First-principles data

[DFT-HSE06] CaC2-II: mean distance from the Ca site to its 8 nearest neighbours = 2.715 Å
[DFT-r2SCAN] AgCa2Br5 (C2/c, monoclinic): mean distance from the Ca site to its 8 nearest neighbours = 3.129 Å
[DFT-r2SCAN] CaAgI2Br (C2): mean distance from the Ca site to its 8 nearest neighbours = 3.348 Å